Computed values

Compound	Symmetry	Case	Functional	Remark	Result
polar o-phase (Pca21) Hf0.5Zr0.5O2(001) with RuAl(110) top and bottom contacts shorted together	-	8 cation planes thick, ordered alloy, CsCl-type RuAl strained to fit the film, abrupt single-domain model, polarization counted from cubic fluorite, with 1/2 N added for each outermost cation at its top interface	RPBE on r²SCAN+rVV10 geometries	not checked against measurements	interface-averaged electron Schottky barrier in the up-polarized state minus that in the down-polarized state -0.21 eV; energy difference between polarization states (up minus down) -0.33 J m-2
unsupported 8-cation-layer Hf0.5Zr0.5O2 (001) slab cleaved from the tetragonal P42/nmc phase	-	indexed with a = 3.6 Å, b = 3.6 Å, c = 5.2 Å, alternating Hf/Zr layers, coverage of 2 H2O per 26 Å² surface cell on each side	r²SCAN+rVV10	this method missed its lab check; it may have no barrier to the lower form; only metastable	surface energy γ (mean of both faces, relative to the crystal and free H2O at 0 K) 0.0 J m-2; adsorption energy per H2O relative to the bare film (negative if favorable) -1.362 eV
initially bare Cu(111), then modified (added I: 4.6 per nm²)	-	recoil ejection of CuI from the surface, kick along the outward normal to the group CuI as a whole with ligands that it shared with its neighbours, which has 9 Cu-Cu and 2 I-Cu bonds to the surface and whose Cu lies 2.22 Å below the highest atom, 0.66 nm² cell at 0 K	r²SCAN molecular dynamics	this method missed its lab check on differences between elements' cohesive energies; it passes close to another atom; the threshold for a recoil of one of its atoms alone could be quite different	threshold energy for recoil ejection 5.97 eV; ratio of threshold recoil energy to frozen-atom removal energy 1.27
zinc-blende ZnSe	F-43m	Al on Zn's site next to In on Zn's site, charge 0	r²SCAN	-	Bader charge on a single Se atom at 2.2 Å from the defect centre -1.07 e; average Bader charge of 2 Se atoms 3.1 Å from the defect center -0.82 e; average Bader charge of 2 Zn atoms 3.4 Å from the defect center 0.80 e; average Bader charge of 2 Se atoms 3.4 Å from the defect center -1.03 e; Bader charge on a single Se atom at 3.7 Å from the defect centre -0.80 e; Bader charge on a single Se atom at 4.0 Å from the defect centre -0.81 e